Simulation summary

## polar orthorhombic (Pca21) Hf0.5Zr0.5O2 with Al on 6.25% of the cation sites, Ti on 3.12% of the cation sites and compensating vacancies on 1.56% of the O sites, stress-free, one quasi-random Zr15Hf14Al2TiO63 cell, uniform polarization reversal through the tetragonal structure
GGA-PBEsol results
remark: the same calculation in r2SCAN+rVV10 missed its lab check; the tetragonal structure is distorted; real films switch at far lower fields
intrinsic E_c from the steepest slope of the path (forward): 10.0 MV/cm
homogeneous-switching coercive field from the path's steepest slope, backward: 7.5 MV/cm

## In-substituted wurtzite GaN (8.33% cation-site substitution), ε = +3% (biaxial), (0001) film, Ga44In4N48 SQS supercell, collective wurtzite-to-wurtzite inversion via the layered-hexagonal geometry
DFT-LDA results
remark: the same calculation in r2SCAN+rVV10 missed its lab check; real films switch at far lower fields
intrinsic E_c from the steepest slope of the path (forward): 34.3 MV/cm
homogeneous-switching coercive field from the path's steepest slope, backward: 34.3 MV/cm

## HfO2:Gd (Pca2₁, 12.5% cation-site substitution, 3.12% of O sites vacant for charge balance), (001) layer under equibiaxial strain of +2%, one Hf28Gd4O62 special quasi-random cell, domain-wall-free switching with interchange of spacer and polar sublayers
r2SCAN+rVV10 results
remark: this method missed its lab check; real films switch at far lower fields
intrinsic E_c from the steepest slope of the path (forward): 13.8 MV/cm
homogeneous-switching coercive field from the path's steepest slope, backward: 4.6 MV/cm

## Hf0.5Zr0.5O2:(Al,W) in the polar Pca2₁ phase, on 6.25% and 3.12% of cation sites respectively, stress-free, one SQS (Zr15Hf14Al2WO64), homogeneous switching, polar layers become spacers and spacers become polar
DFT-LDA results
remark: the same calculation in r2SCAN+rVV10 missed its lab check; another path to the same state is lower; real films switch at far lower fields
intrinsic E_c from the steepest slope of the path (forward): 15.0 MV/cm
homogeneous-switching coercive field from the path's steepest slope, backward: 12.1 MV/cm

## polar orthorhombic (Pca21) ZrO2 with Y on 9.38% of the cation sites and V on 9.38% of the cation sites, stress-free, one quasi-random Zr26Y3V3O64 cell, uniform polarization reversal through the tetragonal structure
r2SCAN meta-GGA results
remark: the same calculation in r2SCAN+rVV10 missed its lab check; the polar phase is strongly distorted; real films switch at far lower fields
intrinsic E_c from the steepest slope of the path (forward): 13.1 MV/cm
homogeneous-switching coercive field from the path's steepest slope, backward: 12.8 MV/cm

## polar o-phase (Pca21) ZrO2 containing uncompensated O vacancies at a site concentration of 3.12%, (001)-oriented film under 0% in-plane biaxial strain, Zr32O62 cell, homogeneous switching through the tetragonal structure
GGA-PBEsol results
remark: the same calculation in r2SCAN+rVV10 missed its lab check; real films switch at far lower fields
intrinsic E_c from the steepest slope of the path (forward): 11.3 MV/cm
homogeneous-switching coercive field from the path's steepest slope, backward: 11.3 MV/cm

## polar orthorhombic (Pca21) ZrO2 with Be on 3.12% of the cation sites and compensating vacancies on 1.56% of the O sites, (001) film at +2% biaxial strain, one quasi-random Zr31BeO63 cell, uniform polarization reversal with oxygen crossing the cation planes, through Pbcm
DFT-LDA results
remark: the same calculation in r2SCAN+rVV10 missed its lab check; real films switch at far lower fields
intrinsic E_c from the steepest slope of the path (forward): 21.8 MV/cm
homogeneous-switching coercive field from the path's steepest slope, backward: 11.8 MV/cm

## HfO2:Gd (Pca2₁, 6.25% cation-site substitution, 1.56% of O sites vacant for charge balance), (111) film with ε_xx = ε_yy = +2% in the film plane, one Hf30Gd2O63 SQS supercell, all polar units switched together via the tetragonal phase
DFT-LDA results
remark: the same calculation in r2SCAN+rVV10 missed its lab check; the tetragonal structure is no minimum here, so the path may pass by others; real films switch at far lower fields
intrinsic E_c from the steepest slope of the path (forward): 10.0 MV/cm
homogeneous-switching coercive field from the path's steepest slope, backward: 9.8 MV/cm

## wurtzite AlN with Zn on 16.7% of the cation sites and Zr on 16.7% of the cation sites, (0001) film at -3% biaxial strain, one quasi-random Al32Zn8Zr8N48 cell, uniform polarization reversal through the layered hexagonal structure
DFT-LDA results
remark: the same calculation in r2SCAN+rVV10 missed its lab check; real films switch at far lower fields
intrinsic E_c from the steepest slope of the path (forward): 40.8 MV/cm
homogeneous-switching coercive field from the path's steepest slope, backward: 39.7 MV/cm

## polar orthorhombic (Pca21) Hf0.5Zr0.5O2 with Ba on 6.25% of the cation sites and compensating vacancies on 3.12% of the O sites, (001) film at +2% biaxial strain, one quasi-random Hf15Zr15Ba2O62 cell, uniform polarization reversal with oxygen crossing the cation planes, through Pbcm
DFT-LDA results
remark: the same calculation in r2SCAN+rVV10 missed its lab check; real films switch at far lower fields
intrinsic E_c from the steepest slope of the path (forward): 16.4 MV/cm
homogeneous-switching coercive field from the path's steepest slope, backward: 16.7 MV/cm

## hafnium-doped wurtzite Zn0.67Mg0.33O (4.17% of the cation sites) with 4.17% compensating cation vacancies, zero stress, one Zn28Mg16Hf2O48 SQS supercell, coherent switching path through the planar layered-hexagonal structure
r2SCAN+rVV10 results
remark: this method missed its lab check; real films switch at far lower fields
intrinsic E_c from the steepest slope of the path (forward): 4.4 MV/cm
homogeneous-switching coercive field from the path's steepest slope, backward: 5.3 MV/cm

## N/H anion-codoped Pca21 HfO2, N on 1.56% and H on 1.56% of the anion sublattice, Hf32O62NH cell at zero stress, coherent polarization reversal via the tetragonal structure
GGA-PBEsol results
remark: the same calculation in r2SCAN+rVV10 missed its lab check; real films switch at far lower fields
intrinsic E_c from the steepest slope of the path (forward): 19.1 MV/cm
homogeneous-switching coercive field from the path's steepest slope, backward: 17.9 MV/cm